First-principles data

Cu1 Si2 Tb1 in Cmcm, (131) surface by r2SCAN → work function 4.3 eV
Co2 Fe1 Y2 in Cmce, (010) surface by r2SCAN → work function 2.9 eV
Co1 Ti5 in Cmcm, (010) surface, no spin by r2SCAN → work function 4.0 eV
Mn5Ge in P-1, (-111) surface by r2SCAN → work function 4.4 eV
Fe5Ir3 in Cmmm, (221) surface by r2SCAN → work function 4.9 eV
Cu2 S1 Se2 Tl1 in Cmc2_1, (010) surface by r2SCAN → work function 5.5 eV
Bi5 In2 O12 in C2/m, (100) surface by r2SCAN+rVV10 → work function 5.3 eV
D019 WCo3, (0001) surface by r2SCAN → work function 5.0 eV
Al1 Fe3 Pt4 in P4/mmm, (113) surface by r2SCAN → work function 4.6 eV
Fe13 Ge2 in P-1, (212) surface by r2SCAN → work function 4.7 eV
Al1 Co3 Mn2 in P-3m1, (10-13) surface by r2SCAN → work function 4.5 eV
Mn1 Ni2 in I4_1/amd, (118) surface by r2SCAN → work function 4.5 eV
β-Ti3Au in Pm-3n, (210) surface by r2SCAN → work function 3.9 eV
Se6 Sn5 in C2/m, (10-1) surface by r2SCAN → work function 4.7 eV
CoV2F9 in P-3m1, (01-11) surface by r2SCAN → work function 6.0 eV
Ta2Si in I4/mcm, (001) surface by r2SCAN → work function 4.6 eV